Calculated properties

| formula | space group | case | method | result |
|---|---|---|---|---|
| wurtzite cadmium sulfide | P6_3mc | Mn substituting for Cd, 5.56% Mn | DFT (LDA) | lattice constant a 4.071 Å; lattice constant c 6.638 Å; mean distance from the doped site to its 4 nearest neighbours 2.349 Å; change in volume per atom -1.144 % |
| NbSnTe4 | P2/m | In substituting for Sn, 1 in 4 | PBE+D3(BJ) | lattice constant a 6.232 Å; lattice constant b 3.745 Å; lattice constant c 7.425 Å; mean distance from the doped site to its 6 nearest neighbours 2.988 Å; change in volume per atom -0.268 % |